Simulation summary

When the (010) surface of Pb2HgS3 (space group C2/m) (14.8 Å film) is calculated with PET-OMat-S (machine-learned potential), the surface energy σ is 0.1 J/m^2. We ran PBEsol on the (100) surface of MgHfBi (space group P4/nmm) (slab thickness = 8.7 Å) and found that its surface energy σ is 1.2 J/m^2. We ran r²SCAN on Ru3OsTe4Se4 (space group C2/m) and found that its average distance d_avg from Os to the 6 nearest atoms is 2.573 Å and its average distance d_avg from Ru to the 6 nearest atoms is 2.563 Å. We ran mTASK on the (110) surface of orthorhombic PbCl2 (slab thickness = 5.4 Å) and found that its EA is 1.6 eV.